Relaxed structures from a DFT study of SiH3CH3 adsorbed on Si-terminated hexagonal MoSi2(10-11)

They can include metastable forms and reference structures, such as a clean host or a free molecule. Learned potentials proposed many of the starting structures, and made any amorphous part.

A slab (CH6Mo18Si43), relaxed in rev-vdW-DF2 with the first 27 atoms held:
68
Lattice="10.3614 0 0 -1.1248 10.3002 0 0 0 25" pbc="T T F"
Si 4.466 0.665 6
Si 9.451 2.389 6.018
Si 7.545 4.098 6
Si 2.169 5.822 6.018
Si 0.262 7.532 6
Si 5.248 9.255 6.018
Si 1.502 1.751 6.596
Si 4.58 5.184 6.596
Si 7.659 8.617 6.596
Si 7.383 1.099 7.139
Mo 5.476 2.832 7.148
Si 0.1 4.532 7.139
Mo 8.555 6.265 7.148
Si 3.179 7.965 7.139
Mo 1.273 9.699 7.148
Mo 9.818 0.487 7.717
Mo 2.536 3.92 7.717
Mo 5.614 7.354 7.717
Si 3.408 1.566 8.296
Mo 8.417 3.292 8.287
Si 6.487 4.999 8.296
Mo 1.134 6.726 8.287
Si -0.796 8.433 8.296
Mo 4.213 10.159 8.287
Si 0.491 2.657 8.839
Si 3.57 6.09 8.839
Si 6.649 9.524 8.839
Si 1.391 0.372 9.374
Si 6.365 2.105 9.43
Si 4.47 3.806 9.372
Si 9.444 5.539 9.43
Si 7.549 7.239 9.375
Si 2.161 8.972 9.431
Si 8.771 1.477 10.079
Si 1.487 4.914 10.084
Si 4.566 8.35 10.086
Mo 2.342 2.558 10.479
Mo 5.422 5.993 10.478
Mo 8.501 9.423 10.478
Si 4.275 0.841 10.591
Si 7.351 4.277 10.587
Si 0.072 7.706 10.59
Mo 6.706 0.194 11.185
Mo 9.781 3.624 11.174
Mo 2.5 7.058 11.182
Mo 5.259 3.055 11.61
Mo 8.338 6.486 11.616
Mo 1.056 9.921 11.616
Si 0.314 1.281 11.838
Si 3.396 4.713 11.832
Si 6.475 8.146 11.835
Si 7.661 2.411 12.224
Si 0.376 5.835 12.232
Si 3.456 9.273 12.233
Si 8.782 0.014 12.823
Si 3.225 1.742 12.826
Si 1.487 3.454 12.829
Si 6.301 5.165 12.826
Si 4.575 6.885 12.83
Si 9.388 8.601 12.823
H 5.584 0.774 14.764
H 8.043 2.566 14.764
C 6.151 0.758 15.708
H 5.703 10.191 15.687
Si 7.106 2.357 15.926
H 6.193 3.538 15.97
H 5.437 0.618 16.533
H 7.933 2.328 17.169

A slab (CH6Mo18Si43), relaxed in rev-vdW-DF2 with the first 27 atoms held:
68
Lattice="10.3614 0 0 -1.1248 10.3002 0 0 0 25" pbc="T T F"
Si 4.466 0.665 6
Si 9.451 2.389 6.018
Si 7.545 4.098 6
Si 2.169 5.822 6.018
Si 0.262 7.532 6
Si 5.248 9.255 6.018
Si 1.502 1.751 6.596
Si 4.58 5.184 6.596
Si 7.659 8.617 6.596
Si 7.383 1.099 7.139
Mo 5.476 2.832 7.148
Si 0.1 4.532 7.139
Mo 8.555 6.265 7.148
Si 3.179 7.965 7.139
Mo 1.273 9.699 7.148
Mo 9.818 0.487 7.717
Mo 2.536 3.92 7.717
Mo 5.614 7.354 7.717
Si 3.408 1.566 8.296
Mo 8.417 3.292 8.287
Si 6.487 4.999 8.296
Mo 1.134 6.726 8.287
Si -0.796 8.433 8.296
Mo 4.213 10.159 8.287
Si 0.491 2.657 8.839
Si 3.57 6.09 8.839
Si 6.649 9.524 8.839
Si 1.391 0.373 9.373
Si 6.364 2.105 9.431
Si 4.47 3.807 9.374
Si 9.444 5.538 9.43
Si 7.55 7.239 9.372
Si 2.161 8.972 9.43
Si 8.769 1.483 10.086
Si 1.487 4.912 10.082
Si 4.565 8.347 10.084
Mo 2.342 2.556 10.477
Mo 5.421 5.992 10.478
Mo 8.5 9.426 10.478
Si 4.274 0.841 10.59
Si 7.353 4.275 10.591
Si 0.07 7.709 10.587
Mo 6.703 0.192 11.181
Mo 9.783 3.627 11.186
Mo 2.499 7.057 11.179
Mo 5.258 3.055 11.616
Mo 8.337 6.489 11.611
Mo 1.055 9.92 11.614
Si 0.319 1.281 11.833
Si 3.393 4.714 11.836
Si 6.476 8.148 11.83
Si 7.658 2.409 12.234
Si 0.378 5.844 12.229
Si 3.457 9.273 12.228
Si 8.777 0.02 12.828
Si 3.226 1.737 12.826
Si 1.496 3.452 12.826
Si 6.306 5.174 12.828
Si 4.572 6.888 12.828
Si 9.38 8.6 12.824
H 1.928 8.65 14.911
H 0.433 6.006 15.008
H 2.812 5.723 15.323
Si 1.594 6.385 15.883
C 1.798 8.249 15.927
H 0.915 8.733 16.367
H 2.678 8.53 16.524
H 1.338 5.835 17.247

A slab (CH6Mo18Si43), relaxed in rev-vdW-DF2 with the first 27 atoms held:
68
Lattice="10.3614 0 0 -1.1248 10.3002 0 0 0 25" pbc="T T F"
Si 4.466 0.665 6
Si 9.451 2.389 6.018
Si 7.545 4.098 6
Si 2.169 5.822 6.018
Si 0.262 7.532 6
Si 5.248 9.255 6.018
Si 1.502 1.751 6.596
Si 4.58 5.184 6.596
Si 7.659 8.617 6.596
Si 7.383 1.099 7.139
Mo 5.476 2.832 7.148
Si 0.1 4.532 7.139
Mo 8.555 6.265 7.148
Si 3.179 7.965 7.139
Mo 1.273 9.699 7.148
Mo 9.818 0.487 7.717
Mo 2.536 3.92 7.717
Mo 5.614 7.354 7.717
Si 3.408 1.566 8.296
Mo 8.417 3.292 8.287
Si 6.487 4.999 8.296
Mo 1.134 6.726 8.287
Si -0.796 8.433 8.296
Mo 4.213 10.159 8.287
Si 0.491 2.657 8.839
Si 3.57 6.09 8.839
Si 6.649 9.524 8.839
Si 1.391 0.373 9.375
Si 6.364 2.105 9.431
Si 4.47 3.806 9.374
Si 9.444 5.538 9.43
Si 7.549 7.239 9.372
Si 2.161 8.972 9.43
Si 8.769 1.483 10.085
Si 1.488 4.911 10.079
Si 4.566 8.347 10.084
Mo 2.343 2.556 10.478
Mo 5.421 5.991 10.479
Mo 8.501 9.426 10.478
Si 4.276 0.839 10.59
Si 7.354 4.274 10.591
Si 0.069 7.71 10.587
Mo 6.704 0.191 11.182
Mo 9.785 3.627 11.184
Mo 2.498 7.057 11.175
Mo 5.259 3.054 11.616
Mo 8.338 6.489 11.61
Mo 1.056 9.919 11.616
Si 0.317 1.28 11.835
Si 3.393 4.715 11.837
Si 6.475 8.146 11.832
Si 7.659 2.406 12.232
Si 0.378 5.844 12.225
Si 3.455 9.269 12.232
Si 8.779 0.018 12.83
Si 3.23 1.735 12.823
Si 1.499 3.448 12.823
Si 6.304 5.176 12.826
Si 4.567 6.888 12.829
Si 9.38 8.599 12.826
H 8.668 4.137 14.729
H 0.716 5.999 14.788
H 9.912 3.295 15.689
C 9.21 4.142 15.688
Si -0.249 5.769 15.922
H 9.163 6.922 15.931
H 8.479 3.985 16.494
H 0.54 5.772 17.19

A slab (CH6Mo18Si43), relaxed in rev-vdW-DF2 with the first 27 atoms held:
68
Lattice="10.3614 0 0 -1.1248 10.3002 0 0 0 25" pbc="T T F"
Si 4.466 0.665 6
Si 9.451 2.389 6.018
Si 7.545 4.098 6
Si 2.169 5.822 6.018
Si 0.262 7.532 6
Si 5.248 9.255 6.018
Si 1.502 1.751 6.596
Si 4.58 5.184 6.596
Si 7.659 8.617 6.596
Si 7.383 1.099 7.139
Mo 5.476 2.832 7.148
Si 0.1 4.532 7.139
Mo 8.555 6.265 7.148
Si 3.179 7.965 7.139
Mo 1.273 9.699 7.148
Mo 9.818 0.487 7.717
Mo 2.536 3.92 7.717
Mo 5.614 7.354 7.717
Si 3.408 1.566 8.296
Mo 8.417 3.292 8.287
Si 6.487 4.999 8.296
Mo 1.134 6.726 8.287
Si -0.796 8.433 8.296
Mo 4.213 10.159 8.287
Si 0.491 2.657 8.839
Si 3.57 6.09 8.839
Si 6.649 9.524 8.839
Si 1.391 0.373 9.375
Si 6.364 2.105 9.431
Si 4.47 3.806 9.374
Si 9.444 5.538 9.43
Si 7.549 7.239 9.372
Si 2.161 8.972 9.43
Si 8.769 1.483 10.086
Si 1.488 4.911 10.079
Si 4.566 8.347 10.084
Mo 2.343 2.556 10.478
Mo 5.421 5.991 10.479
Mo 8.5 9.426 10.478
Si 4.276 0.839 10.59
Si 7.354 4.274 10.591
Si 0.069 7.71 10.587
Mo 6.704 0.191 11.182
Mo 9.785 3.627 11.184
Mo 2.498 7.057 11.174
Mo 5.26 3.054 11.616
Mo 8.338 6.489 11.61
Mo 1.056 9.919 11.616
Si 0.317 1.28 11.835
Si 3.393 4.715 11.838
Si 6.475 8.146 11.832
Si 7.659 2.406 12.233
Si 0.378 5.844 12.224
Si 3.455 9.269 12.232
Si 8.779 0.018 12.83
Si 3.23 1.735 12.823
Si 1.499 3.448 12.823
Si 6.304 5.176 12.826
Si 4.566 6.888 12.829
Si 9.38 8.599 12.826
H 8.655 4.203 14.736
H 0.739 6.016 14.771
H 9.894 3.332 15.677
C 9.209 4.193 15.687
Si -0.215 5.8 15.918
H 9.221 6.972 15.944
H 8.484 4.047 16.502
H 0.591 5.782 17.174

A slab (CH6Mo18Si43), relaxed in rev-vdW-DF2 with the first 27 atoms held:
68
Lattice="10.3614 0 0 -1.1248 10.3002 0 0 0 25" pbc="T T F"
Si 4.466 0.665 6
Si 9.451 2.389 6.018
Si 7.545 4.098 6
Si 2.169 5.822 6.018
Si 0.262 7.532 6
Si 5.248 9.255 6.018
Si 1.502 1.751 6.596
Si 4.58 5.184 6.596
Si 7.659 8.617 6.596
Si 7.383 1.099 7.139
Mo 5.476 2.832 7.148
Si 0.1 4.532 7.139
Mo 8.555 6.265 7.148
Si 3.179 7.965 7.139
Mo 1.273 9.699 7.148
Mo 9.818 0.487 7.717
Mo 2.536 3.92 7.717
Mo 5.614 7.354 7.717
Si 3.408 1.566 8.296
Mo 8.417 3.292 8.287
Si 6.487 4.999 8.296
Mo 1.134 6.726 8.287
Si -0.796 8.433 8.296
Mo 4.213 10.159 8.287
Si 0.491 2.657 8.839
Si 3.57 6.09 8.839
Si 6.649 9.524 8.839
Si 1.391 0.373 9.374
Si 6.364 2.105 9.431
Si 4.471 3.806 9.374
Si 9.444 5.538 9.43
Si 7.549 7.239 9.372
Si 2.161 8.972 9.43
Si 8.768 1.482 10.086
Si 1.487 4.911 10.08
Si 4.565 8.348 10.084
Mo 2.343 2.557 10.478
Mo 5.421 5.991 10.478
Mo 8.501 9.426 10.478
Si 4.274 0.839 10.591
Si 7.353 4.274 10.59
Si 0.07 7.71 10.588
Mo 6.703 0.192 11.181
Mo 9.783 3.627 11.185
Mo 2.499 7.057 11.175
Mo 5.258 3.055 11.616
Mo 8.338 6.489 11.611
Mo 1.055 9.92 11.616
Si 0.317 1.279 11.832
Si 3.394 4.715 11.832
Si 6.477 8.149 11.831
Si 7.658 2.408 12.235
Si 0.376 5.843 12.226
Si 3.454 9.271 12.233
Si 8.776 0.019 12.829
Si 3.228 1.737 12.826
Si 1.494 3.448 12.823
Si 6.306 5.173 12.827
Si 4.574 6.891 12.822
Si 9.381 8.599 12.827
H 0.642 6.217 14.855
H 3.412 4.951 15.235
H 2.369 7.845 15.296
Si 1.684 6.639 15.854
C 2.898 5.244 16.163
H 2.382 4.357 16.559
H 3.663 5.551 16.892
H 0.978 7.028 17.111
